First-principles data

Q: What does r²SCAN+SOC give for a (100)-oriented surface of SrAuZnSi2 (strontium gold zinc silicide) [I-4m2, no. 119] (6.4 Å film)?
A: The density of electronic states g(E) within roughly 0.2 eV on either side of the Fermi level is 0.386 states/eV per atom.

Task: estimate the SevenNet-0 (machine-learned potential) result for a N-for-O substitution (site 1 of 4) in K2PbO2 (potassium lead oxide) [P-1, no. 2] (1 in 16).
Answer: substitution energy 4.93 eV

Task: estimate the GAM result for a Li-for-Mg substitution (next to 1 Bi, 1 In and 10 Mg) in intermetallic Mg14InBi [P-6m2, no. 187] (1 in 42).
Answer: substitution energy -0.15 eV

Q: What does HSE06 give for a Na-for-In substitution in orthorhombic LaInO3 [Pnma, no. 62] (1 in 8)?
A: The theoretical largest energy gap near the Fermi level is 4.057 eV, the theoretical E_gap (HOMO-LUMO) is 0.190 eV, the net spin magnetic moment per cell is 2 μ_B and the highest spin moment of any atom is 0.272 μ_B.

Task: estimate the r²SCAN+SOC result for RhCuAg7 [Imm2].
Answer: density of electronic states g(E) within roughly 0.4 eV on either side of the Fermi level 0.411 states/eV per atom

Task: estimate the r²SCAN+rVV10 result for CuPtF6 (copper platinum fluoride) [R-3, no. 148].
Answer: magnetic moment 0.12 Bohr magnetons per atom

Q: What does LDA give for W2O3IBr3 [Cm, no. 8]?
A: The theoretical bandgap is 0.00 eV.

Task: estimate the PET-MAD-S 1.6 (machine-learned potential) result for Cu4SiGeTe6 [Cm, no. 8].
Answer: formation enthalpy -0.12 eV atom⁻¹